{"formula": "Y6IrO12", "sg": "R-3", "xc": "vdW-DF2", "largest spin moment on one atom [μB]": 1.574}
{"formula": "ZnGeO3", "sg": "Pnma", "case": "Pd replacing Zn (PdZn), 1 of 8 replaced", "xc": "HSE", "lattice constant a [Å]": 5.108, "lattice constant b [Å]": 7.303, "lattice constant c [Å]": 5.018, "mean distance from the doped site to its 4 nearest neighbours [Å]": 2.169, "change in volume per atom [%]": 1.250}
{"formula": "PbRuO3", "sg": "P6_3mc", "xc": "MACE-MPA-0 (machine-learned potential)", "formation energy [eV per atom]": -1.11}
{"formula": "Cr4AuGaC2", "sg": "P-6m2", "case": "neutral C-site vacancy (VC), 32-atom supercell", "xc": "HSE", "density of states within about 0.4 eV of the Fermi level [states/eV per atom]": 0.453}
{"formula": "hexagonal TaB2", "xc": "HSE", "density of states within about 0.4 eV of the Fermi level [states/eV per atom]": 0.288}
{"formula": "Rb2ScAgF6", "sg": "R-3", "case": "Ti replacing Sc (TiSc), 1 of 4 replaced", "xc": "GGA-PBEsol", "net spin moment of the cell [μB]": 0.926, "largest spin moment on one atom [μB]": 0.698}
{"formula": "scheelite-type HoVO4", "xc": "GGA-PBEsol", "net magnetic moment [μB per atom]": 0.67}
{"formula": "Ta2AuAl", "sg": "I4/mmm", "case": "(100) surface, 3.9 Å film", "xc": "PET-MAD-S 1.6 (machine-learned potential)", "surface energy [J/m²]": 2.24}
{"formula": "V3Cr2Ru", "sg": "P4/mmm", "case": "(110) surface, 8.2 Å film", "xc": "HSE", "calculated band gap [eV]": 0.00}
{"formula": "chalcopyrite CdSnP2", "xc": "HSE", "calculated widest gap near the Fermi level [eV]": 1.208, "calculated gap between filled and empty levels [eV]": 1.208, "measured": "band gap 1.17 eV (chalcopyrite, direct, lowest interband transition A)"}
{"formula": "(010) MgBeSe2 surface", "sg": "Cm", "case": "7.7 Å thick", "xc": "r2SCAN+D3(BJ)-ATM", "ionization potential [eV]": 6.33}
{"formula": "(010) Y6Au5Sn surface", "sg": "Cmmm", "case": "7.6 Å thick", "xc": "r²SCAN", "work function [eV]": 3.33}